Calculations on bis(cyclopentadienyl)cobalt adsorbed on a full inhibitor layer of aniline (bound by aniline → C6H6N* + ½ H2; 5.4 per nm²), less one molecule per cell, on bare Cu(111) surface (1.48 nm² cell) with rev-vdW-DF2//r2SCAN+rVV10 (remark: not checked against measurements) yield a molecular adsorption energy (negative if bound) of -0.77 eV.
Calculations on MoCl5 adsorbed on a full inhibitor layer of bis(dimethylamino)dimethylsilane (bound by SiMe2(NMe2)2 + H* → SiC4H12N* + C2H7N; 2.3 per nm²), less one molecule per cell, on hydroxylated monoclinic ZrO2(-111), with 4.5 bridging OH per nm² (1.33 nm² cell) with HSE06-D3(BJ)//r2SCAN+rVV10 (remark: not checked against measurements; includes a rearrangement of the surface) yield a molecular adsorption energy (negative if bound) of -4.09 eV.
With r2SCAN+rVV10, we obtain for methoxo(methyl)bis(methylcyclopentadienyl)hafnium adsorbed on a full inhibitor layer of trimethoxy(propyl)silane (bound by Si(nPr)(OMe)3 + H* → SiC5H13O2* + CH4O; 2.5 per nm²), less one molecule per cell, on non-crystalline HfO2 with 6.7 surface OH groups per square nanometer (1.19 nm² cell) (remark: not checked against measurements; one patch of a glass that a learned potential made) a molecular adsorption energy (negative if bound) of -1.11 eV.
With rev-vdW-DF2//r2SCAN+rVV10, we obtain for (cyclopentadienyl)tris(dimethylamido)hafnium adsorbed on a full inhibitor layer of butanal (bound by butanal → C4H7O* + ½ H2; 4.0 per nm²), less one molecule per cell, on bare W(110) surface (1.48 nm² cell) (remark: not checked against measurements) a molecular adsorption energy (negative if bound) of -0.82 eV.
With r2SCAN+rVV10, we obtain for MoCl5 adsorbed on a full inhibitor layer of (dimethylamino)trimethylsilane (bound by SiMe3(NMe2) + H* → SiC3H9* + C2H7N; 0.7 per nm²) on SiOCH model surface of methylated a-SiO2 (2.8 Si-CH3/nm², 1.4 OH/nm²) (1.45 nm² cell) (remark: not checked against measurements; one patch of a glass that a learned potential made; the slab may have a lower form) a molecular adsorption energy (negative if bound) of -0.55 eV.
With HSE06-D3(BJ)//r2SCAN+rVV10, we obtain for tricarbonyl(cycloheptatriene)molybdenum adsorbed on a full inhibitor layer of acetylacetone (enol) (bound by Hacac + OH* → C5H7O2* + H2O; 3.6 per nm²) on non-crystalline Al2O3 with 7.2 surface OH groups per square nanometer (1.11 nm² cell) (remark: not checked against measurements; one patch of a glass that a learned potential made; the slab has a lower form) a molecular adsorption energy (negative if bound) of -0.71 eV.
Calculations on H2O adsorbed on a full inhibitor layer of hexamethyldisilazane (bound by SiMe3(NHSiMe3) → Si2C6H18N* + ½ H2; 1.9 per nm²) on bare Ru(0001) (1.57 nm² cell) with rev-vdW-DF2//r2SCAN+rVV10 (remark: r2SCAN+rVV10 missed its lab check on layers' densities and losses) yield a molecular adsorption energy (negative if bound) of -0.47 eV.
With r2SCAN+rVV10, we obtain for tricarbonyl(cycloheptatriene)molybdenum adsorbed on a full inhibitor layer of butanal (bound by butanal → C4H8O*; 0.9 per nm²) on amorphous Si3N4 with 4.3 NH2 and 4.3 NH per nm² (1.16 nm² cell) (remark: not checked against measurements; one patch of a glass that a learned potential made; the slab has a lower form) a molecular adsorption energy (negative if bound) of -0.92 eV.
Calculations on H2 adsorbed on surface product of Ru(tmm)(CO)3 + O-H* → O-Ru(CO)3(tmm·H)* on a-TiO2 with 4.1 OH sites per square nanometer (1.46 nm² cell) with r2SCAN+rVV10 (remark: not checked against measurements; one patch of a glass that a learned potential made) yield a molecular adsorption energy (negative if bound) of -0.10 eV.
Calculations on tetrakis(dimethylamido)hafnium adsorbed on a full inhibitor layer of acetic acid (bound by AcOH → C2H3O* + O* + ½ H2; 3.9 per nm²) on bare Mo(110) (1.54 nm² cell) with r2SCAN+rVV10 (remark: not checked against measurements) yield a molecular adsorption energy (negative if bound) of -0.94 eV.
Calculations on tetrakis(dimethylamido)hafnium adsorbed on a full inhibitor layer of butanethiol (bound by BuSH → C4H9S* + ½ H2; 6.1 per nm²) on bare Co(0001) (1.47 nm² cell) with rev-vdW-DF2//r2SCAN+rVV10 (remark: not checked against measurements) yield a molecular adsorption energy (negative if bound) of -0.43 eV.
Calculations on bis(cyclopentadienyl)ruthenium adsorbed on a full inhibitor layer of pyridine (bound by pyridine → C5H4N* + ½ H2; 4.5 per nm²) on bare TiN(100) slab (1.78 nm² cell) with r2SCAN+rVV10 (remark: not checked against measurements) yield a molecular adsorption energy (negative if bound) of -0.63 eV.